Simulation summary

Crystal, Case, Functional, Remark, Mean phonon relaxation rate due to defect scattering at 2 THz [ns⁻¹], Mean phonon relaxation rate due to defect scattering at 3 THz [ns⁻¹], Mean phonon relaxation rate due to defect scattering at 4 THz [ns⁻¹], Mean phonon relaxation rate due to defect scattering at 6 THz [ns⁻¹], Mean phonon relaxation rate due to defect scattering at 8 THz [ns⁻¹], Mean phonon relaxation rate due to defect scattering at 12 THz [ns⁻¹]
zinc-blende silicon carbide, "interstitial boron, charge state +1, free-carrier scattering neglected, defect concentration 1 × 10²⁰ cm⁻³", HSE06 (partly with r2SCAN force constants) + T-matrix and Boltzmann transport, "the same calculation in r2SCAN missed its lab check on dopants that give free carriers; the defect's scattering is probably a little low; from a small supercell, whose images affect the defect strongly", 0.086, 0.49, 1.9, 22, 110, 110